Computed values

BaSr3Sb4H4 (P1) by DFT-PBEsol → mean distance from Sr to its 2 nearest neighbours 2.957 Å